Calculated properties

Y2Ni2O7 (Fd-3m), species: CO2 / r²SCAN / −ΔE<sub>rxn</sub> for CO<sub>2</sub> uptake 0.95 eV per molecule / CO<sub>2</sub> mass uptake (step 1) 10.8 %